Formula; Symmetry; Case; Theory; Remark; Lowest zone-center optical phonon frequency (negative if imaginary) [cm⁻¹]
As2 In3 P1; I-4m2, No. 119; -; PBEsol; -; 49.07
Mg1 N5 Zr4; I4/m, No. 87; -; PBEsol; -; 186.0
Mo1 Rb4 S4; P-43m, No. 215; -; r2SCAN; -; 36.08
Mg2 O5 Te1; C2/c, No. 15; -; MACE-MPA-0 (machine-learned potential); -; 142.0
Mn2 Sc1 Sn2; I4/mmm, No. 139; -; MACE-MPA-0 (machine-learned potential); not the ground state; 29.40
Ga1 Ge1 K1 O4; I-4, No. 82; -; PBEsol; -; 115.3
Ga1 La6 Lu1 O1; F-43m, No. 216; -; SevenNet-0 (machine-learned potential); -; -45.07
Co3 Pt2 Si5; P4/mmm, No. 123; -; PET-OMat-S (machine-learned potential); -; -56.88
Li1 Lu1 Na1 S4 Sb1; P2/m, No. 10; -; PET-OMAD-S (machine-learned potential); -; 35.93
C1 O2; P42/mnm, No. 136; at 2 GPa; LDA; -; 159.8
Ba1 Rh3 Zn2; P6/mmm, No. 191; -; vdW-DF-C09; -; 22.96
Al1 Lu2 Nb1 O7; Cm, No. 8; -; PBEsol; -; 90.21